First-principles data

| crystal | symmetry | case | method | remark | result |
|---|---|---|---|---|---|
| amorphous In-Ga-Zn oxide (In:Ga:Zn = 1:3:6) | - | O atom (bonded to 1 Ga and 3 Zn; 3.85 Å from the defect) at an O vacancy (charge +2; the missing O was bonded to 1 Ga and 2 Zn; nearest metals Zn at 2.3 Å, Zn at 2.4 Å, Zn at 2.9 Å, Ga at 3.0 Å and Ga at 3.1 Å) | r2SCAN | not checked against measurements; a learned potential made the glass; includes a lasting rearrangement of the glass; without the cell's charged background, about 0.2 eV higher per unit of positive charge; with the core hole its sign may differ | initial-state O 1s core-level binding energy shift relative to the O average in the defect-free film 0.19 eV; defect-induced initial-state shift in the O 1s binding energy of the same atom -0.07 eV |
| In-Ga-Zn oxide (amorphous, 1:1:2 metal atomic ratio) | - | Zn atom (bonded to 4 O; 3.36 Å from the defect) at an O vacancy holding two H (charge 0; as two H on metals; the missing O was bonded to 2 In and 2 Zn; nearest metals Zn at 1.8 Å, In at 2.2 Å, In at 2.4 Å, Zn at 2.6 Å and Ga at 3.3 Å) | r2SCAN | not checked against measurements; a learned potential made the glass; with the core hole its sign may differ | initial-state Zn 1s core-level binding energy shift relative to the Zn average in the defect-free film 0.21 eV; defect-induced initial-state shift in the Zn 1s binding energy of the same atom 0.03 eV |
| HfO2 | Pca21 | C on O's site next to Ti on Hf's site, charge -1, spin 1/2, on the O site with 3 Hf at a mean 2.10 Å, about C1 symmetry | HSE06 | this charge is never the stable one; the electron may be partly the host's own | combined contribution of all carbon atoms to the net spin magnetisation 0.68 electrons; combined contribution of all hafnium atoms to the net spin magnetisation 0.03 electrons; combined contribution of all oxygen atoms to the net spin magnetisation 0.20 electrons; combined contribution of all titanium atoms to the net spin magnetisation 0.10 electrons |
| amorphous In-Ga-Zn oxide (In:Ga:Zn = 5:1:6) | - | O atom (bonded to 3 In and 1 Zn; 3.57 Å from the defect) at an O vacancy holding one H (charge +1; as H on metal; the missing O was bonded to 3 In and 1 Ga; nearest metals Ga at 1.7 Å, In at 2.4 Å, In at 2.4 Å, In at 2.8 Å and Zn at 3.5 Å) | HSE06 on r2SCAN geometries | such values missed their lab check; a learned potential made the glass; the sign means little, as η is near 1 | ¹⁷O C_Q 2.48 MHz |
| interstitial Ti atom in organosilicate glass (SiCOH) with a single methyl group per Si | - | charge +1, Fermi level at mid-gap, mean over cells' lowest sites | r2SCAN+rVV10 on r2SCAN geometries | not checked against measurements; the glass is a bond-switching model | solution energy relative to bulk Ti 1.54 eV; solution energy relative to a free Ti atom -3.33 eV |
| Zn4SeS3 | P-43m | Sr on Zn's site, an ordered alloy | HSE06 | - | only stable charge state q 0.00 e |
| a bilayer of GaSe-type Ga2SeTe (Te-Ga-Ga-Se from the bottom) on SnSe2 in AbC BaaB stacking | - | sites lettered from the bottom, anions in capitals, strained to a common lattice | rev-vdW-DF2 with spin-orbit coupling | not checked against measurements; rough, as the gap is nearly or fully closed | valence band maximum at the Γ point with respect to the top-surface vacuum level -5.150 eV; contribution of layer 1 from the bottom to the valence band maximum 0.00 %; contribution of layer 2 from the bottom to the valence band maximum 100 %; CB edge position (M point) vs. top vacuum level -5.467 eV; contribution of layer 1 from the bottom to the conduction band minimum 96 %; contribution of layer 2 from the bottom to the conduction band minimum 4 % |
| c-BN | - | O-Be pair (ON–BeB), charge 0, atom: O with 3 B at 1.60 Å and 1 Be at 1.70 Å, part of the defect | PBEsol ΔSCF on r2SCAN geometries | such values missed their lab check | O 1s binding energy minus that of oxygen substituting for nitrogen in charge state +1 -0.91 eV |
| the reaction MoH2(EtCp)2* → MoH(EtCp)2* + H* on Mo(110) precovered with 9.1 O per nm² | - | 1.75 nm² cell | optB88-vdW//rev-vdW-DF2 | the same calculation in rev-vdW-DF2 missed its lab check on clean surfaces' barriers | saddle-point energy with respect to the gaseous reactant -3.10 eV; E_TS(covered) − E_TS(clean), both relative to the gas phase 1.32 eV |
| pristine wurtzite ZnO(10-10) | - | C atom (in C5HF6O2; bonded to 3 F and C; one of 2 alike) of reacted hexafluoroacetylacetone (enol) (split into C5HF6O2 (on Zn) and H (on O)), coverage 0.75 per nm² | r2SCAN on r2SCAN+rVV10 geometries | other products may be lower | C Bader charge (ground state) 1.85 e; C Bader charge (core-hole state, incl. hole charge) 0.91 e; number of electrons gained by the adsorbate on core-hole formation from Bader analysis, which overestimates the charge transfer 0.14; spread of the C 1s initial-state shifts across like atoms (highest minus lowest) 0.15 eV |
| polar Pca2_1 Hf0.5Zr0.5O2(001) slab between the N faces of two TiN(111) electrodes shorted together | - | 8 cation planes thick, ordered alloy, rock-salt TiN strained to fit the film, abrupt single-domain model, polarization counted from cubic fluorite, with 1/2 O removed for each outermost cation at its top interface, polarized away from the top interface | HSE06 band edges on the r2SCAN+rVV10 line-up | this method missed its lab check | electron Schottky barrier height with polarization pointing away from the interface 2.87 eV; φ_Bn at the interface where P points from the film into the electrode 4.74 eV; p-type SBH (polarization away from the interface) 2.97 eV; hole Schottky barrier height with polarization pointing toward the interface 1.10 eV |
| titanium silicide TiSi2 | Cmcm | dissolved Re, rich limits set by the pure elements or spontaneous vacancies, ignoring other compounds | RPBE on r2SCAN geometries | not checked against measurements | Ti-rich equilibrium activation enthalpy of interstitial diffusion, with its most stable site as the zero of energy 4.93 eV; Si-rich equilibrium activation enthalpy of interstitial diffusion, with its most stable site as the zero of energy 4.72 eV |